Calculations on V substituting for Mo in WMoSe4 [P-6m2] (under -1.2% of biaxial strain in the (0001) plane, 1 in 4) with PBE+D3(BJ) (remark: doubtful: the moment doesn't fit the electron count, so bands are partly filled on this k-mesh) yield a net spin magnetization integrated over the cell of 0.614 μ_B and a maximum local spin moment of 0.237 μ_B.
With PBE+D3(BJ), we obtain for Cl at the S position (ClS) (next to 3 Ti) in SnTiS4 [P-3m1] (1 in 16) (remark: doubtful) a net spin magnetization integrated over the cell of 0.117 μ_B and a maximum local spin moment of 0.031 μ_B.
Calculations on N substituting for O (site 1 of 3) in CaFeSi2O6 [C2/c] (4.17% N) with r2SCAN meta-GGA yield a net spin magnetization integrated over the cell of 17 μ_B and a maximum local spin moment of 3.834 μ_B.
With r2SCAN meta-GGA, we obtain for Y at the Hf position (YHf) (site 1 of 2) in Hf2Si3C5 [P3m1] (1 in 8) a net spin magnetization integrated over the cell of 1.001 μ_B and a maximum local spin moment of 0.134 μ_B.
With GGA-PBEsol, we obtain for Sr substituting for Cs in CsRbNaScF6 [F-43m] (1 in 4) (remark: doubtful: the k-mesh, or the interpolation on it, may be too coarse) a net spin magnetization integrated over the cell of 0.926 μ_B and a maximum local spin moment of 0.176 μ_B.
With PBE+D3, we obtain for a neutral Ga vacancy in LiGaS2 [R3m] (28-atom cell) (remark: doubtful: the moment doesn't fit the electron count, so bands are partly filled on this k-mesh) a net spin magnetization integrated over the cell of 1.234 μ_B and a maximum local spin moment of 1.066 μ_B.
With vdW-DF-C09, we obtain for a neutral vacant Cd site (VCd) in InCdScO4 [R3m] (28-atom cell) a net spin magnetization integrated over the cell of 2 μ_B and a maximum local spin moment of 0.439 μ_B.
Calculations on a neutral vacant Cl site (VCl) in FePCl [Pmn21] (24-atom cell) with GGA-PBE (remark: doubtful: the moment doesn't fit the electron count, so bands are partly filled on this k-mesh) yield a net spin magnetization integrated over the cell of 0.857 μ_B and a maximum local spin moment of 0.403 μ_B.
With r2SCAN meta-GGA, we obtain for a neutral N interstitial in InGa3N4 [P63mc] (48-atom cell) a net spin magnetization integrated over the cell of 1 μ_B and a maximum local spin moment of 0.248 μ_B.
With GGA-PBE, we obtain for Cd at the Al position (CdAl) in zinc blende aluminum monophosphide (1 in 27) (remark: doubtful) a net spin magnetization integrated over the cell of 0.243 μ_B and a maximum local spin moment of 0.018 μ_B.
With GGA-PBE, we obtain for N substituting for O (next to 1 Ga) in ZnTlGaO4 [R3m] (1 in 16) a net spin magnetization integrated over the cell of 1 μ_B and a maximum local spin moment of 0.337 μ_B.
Calculations on a neutral Cu-on-Ga antisite (CuGa) in Ga2CuInO4 [P-6m2] (32-atom cell) with GGA-PBEsol (remark: doubtful: the moment doesn't fit the electron count, so bands are partly filled on this k-mesh) yield a net spin magnetization integrated over the cell of 1.625 μ_B and a maximum local spin moment of 0.744 μ_B.
With HSE03, we obtain for B substituting for C (site 1 of 2) in graphite (C) [P63/mmc] (under +3% of biaxial strain in the (0001) plane, 1 in 48) (remark: doubtful: differences from other cells or methods may come from unequal k-meshes, smearings or other settings) a net spin magnetization integrated over the cell of 0.000 μ_B and a maximum local spin moment of 0.027 μ_B.
Calculations on a neutral vacant Zn site (VZn) in ordered Mg0.5Zn0.5O [P3m1] (under +1.5% of biaxial strain in the (0001) plane, 36-atom cell) with DFT-LDA yield a net spin magnetization integrated over the cell of 1.999 μ_B and a maximum local spin moment of 0.212 μ_B.
Calculations on N at the O position (NO) (next to 2 Ca and 2 Hf) in Hf2CaO5 [Cmcm] (1 in 20) with LAK yield a net spin magnetization integrated over the cell of 1 μ_B and a maximum local spin moment of 0.577 μ_B.
Calculations on a neutral Li-on-Ti antisite (LiTi) in TiLi5P3 [P-1] (36-atom cell) with GGA-PBEsol (remark: doubtful) yield a net spin magnetization integrated over the cell of 0.080 μ_B and a maximum local spin moment of 0.032 μ_B.